First-principles data

Calculations on trigonal ordered Sn₀.₂Si₀.₈C in P3m1 (+1.5% biaxial strain in the (0001) plane, other dimensions held) with HSE06@PBE yield a theoretical Eg (direct) of 3.459 eV.

Calculations on B1 MgSe (+2.4% biaxial strain in the (111) plane) with PBE+D4 yield a theoretical Eg (direct) of 1.941 eV. Measurements on unstrained MgSe (zinc blende, F-43m) find a band gap of 4.05 eV (300 K).

With HSE06@PBE, we obtain for monoclinic Pb₂SiSe₄ in P2₁/c (-0.75% biaxial strain in the (001) plane) a theoretical Eg (direct) of 1.939 eV.

Calculations on monoclinic ordered Ge₀.₇₅Si₀.₂₅O₂ in P2/m with GW (G0W0@PBE) yield a theoretical Eg (direct) of 4.327 eV.